First-principles data

WC gives Sn4GeSi7 in Cm, no. 8 a density of states within about 0.4 eV of the Fermi level of 0.151 states/eV per atom.

DFT-PBEsol gives CoNi4Al7 in P2/m (at 4 GPa) a density of states within about 0.4 eV of the Fermi level of 0.463 states/eV per atom.

DFT-PBE predicts that Ga3Al3N5As in Cm, no. 8 (-2% biaxial strain in the (010) plane) has a density of states within about 0.4 eV of the Fermi level of 0.030 states/eV per atom, an energy relative to the unstrained cell of 7.947 meV/atom and a mean in-plane stress, positive in tension of -5.081 GPa.

vdW-DF-C09 predicts that NiRu3Si8 in Pm-3m, no. 221 has a density of states within about 0.4 eV of the Fermi level of 0.487 states/eV per atom.